DFT results

According to r²SCAN+rVV10, LiBaCuGeSe4 (space group I-4) has a ρ_calc of 4.98 g/cc, a formation energy with respect to competing phases of 27 meV per atom and a cohesive energy E_c of 3.92 eV atom⁻¹.

At the r2SCAN level, Co9Si (space group Imma) shows a ρ_calc of 8.46 g/cc, a formation energy with respect to competing phases of 68 meV per atom, a cohesive energy E_c of 4.75 eV atom⁻¹ and a total DOS at the Fermi energy of 0.83 per eV per atom.

At the PBEsol level, ScFe2Ge (space group P63/mmc) shows a ρ_calc of 6.38 g/cc, a formation energy with respect to competing phases of 223 meV per atom and a total DOS at the Fermi energy of 0.73 per eV per atom.

According to r2SCAN, Tl5Si2 (space group P-3m1) has a ρ_calc of 9.05 g/cc, a formation energy with respect to competing phases of 33 meV per atom, a cohesive energy E_c of 2.79 eV atom⁻¹ and a total DOS at the Fermi energy of 0.34 per eV per atom.